Simulation summary

| formula | system | method | remark | result |
|---|---|---|---|---|
| gaseous RuF(CO)2 | name: dicarbonylfluororuthenium | ωB97X-D3(BJ) | - | zero-point vibrational energy (ZPVE) 0.513 eV; lowest harmonic vibrational frequency 64 1/cm; highest harmonic vibrational frequency 2165 1/cm |
| gaseous Zr(NH2)2(NMe2)⁺ | singlet, cation of: diamido(dimethylamido)zirconium | ωB97X-D3(BJ) | - | zero-point vibrational energy (ZPVE) 3.608 eV |
| gaseous AuCl2 | name: gold dichloride | ωB97X-D3(BJ) | - | zero-point vibrational energy (ZPVE) 0.057 eV |
| gaseous Nb(SiH3)F4⁺ | doublet, rearranged, cation of: tetrafluoro(silyl)niobium | ωB97X-D3(BJ) | - | zero-point vibrational energy (ZPVE) 0.948 eV |
| gaseous Me2SO2⁻ | doublet, in loosely held pieces, anion of: dimethyl sulfone | ωB97X-D3(BJ) | the ion is at best metastable | zero-point vibrational energy (ZPVE) 2.069 eV |
| gaseous SiO(OH)⁻ | singlet, anion of: hydroxooxosilicon | ωB97X-D3(BJ) | - | zero-point vibrational energy (ZPVE) 0.453 eV |
| gaseous SiH3(CF3) | name: (trifluoromethyl)silane | ωB97X-D3(BJ) | - | zero-point vibrational energy (ZPVE) 1.067 eV; lowest harmonic vibrational frequency 130 1/cm; highest harmonic vibrational frequency 2300 1/cm |
| gaseous PtBr3⁺ | singlet, cation of: platinum tribromide | ωB97X-D3(BJ) | - | zero-point vibrational energy (ZPVE) 0.065 eV |
| gaseous Ni(CO)3(SMe2)⁺ | doublet, cation of: tricarbonyl(dimethyl sulfide)nickel | ωB97X-D3(BJ) | - | zero-point vibrational energy (ZPVE) 2.748 eV |
| gaseous AlH2F⁺ | doublet, cation of: fluorodihydridoaluminium | ωB97X-D3(BJ) | - | zero-point vibrational energy (ZPVE) 0.299 eV |
| gaseous TiEtCl3 | name: trichloro(ethyl)titanium | ωB97X-D3(BJ) | - | zero-point vibrational energy (ZPVE) 1.871 eV |
| gaseous PCl2(NCO)⁻ | doublet, anion of: dichloro(isocyanato)phosphine | ωB97X-D3(BJ) | - | zero-point vibrational energy (ZPVE) 0.422 eV; lowest harmonic vibrational frequency 50 1/cm; highest harmonic vibrational frequency 2337 1/cm |